Calculated properties

Q: What does DFT (r2SCAN) give for YCr2C2 (Fddd)?
A: The CIE L* is 74, the a* coordinate in CIELAB color space is -2, the b* (CIELAB color) is 10 and the C*$_{ab}$ is 10.

Q: What does DFT (r2SCAN) give for HfRh$_4$Al$_3$ (R$\bar{3}$m)?
A: The bulk modulus K is 207 GPa.

Task: estimate the DFT (r2SCAN) result for Ni2IrZn (Pmm2).
Answer: real part of the dielectric function at 633 nm -10 and imaginary part of the dielectric function at 633 nm 24

Q: What does DFT (r2SCAN) give for Ni2VAl (P4/mmm)?
A: The volume dependence of the magnetic moment, ∂ln m/∂ln V is 0.97 and the bulk modulus B is 185 GPa.

Q: What does DFT (r2SCAN) give for Ti10C9 (C2/c)?
A: The plasma energy is 2.43 eV, the root-mean-square Fermi velocity is 3.10 ×10⁵ m/s, the ρλ is 29.1 ×10⁻¹⁶ Ω m², the ħω_p,min is 2.07 eV, the Drude plasma energy (maximum over directions) is 2.84 eV and the ρλ product along the best axis is 22.2 ×10⁻¹⁶ Ω m².

Q: What does r2SCAN+rVV10 shifted to the HSE06 gap give for Tl$_3$Tm$_2$ScTe$_6$ (C2/m)?
A: The static refractive index n(0) is 3.05, the ε$_∞$ is 9.32, the 589 nm refractive index is 3.59, the long-wavelength birefringence is 0.105, the optical anisotropy Δn (589 nm) is 0.057 and the direct-transition absorption onset at α = 1 × 10⁴ cm⁻¹ is 2.01 eV.

Task: estimate the DFT (r2SCAN) result for La$_3$Pd$_3$Zn$_8$ (Immm).
Answer: interband ε$_2$ at 3 eV 10 and interband ε$_2$ at 5 eV 6.5

Q: What does DFT (r2SCAN) give for TlAu(IO$_3$)$_4$ (C2)?
A: The r2SCAN band gap before spin-orbit correction is 2.22 eV.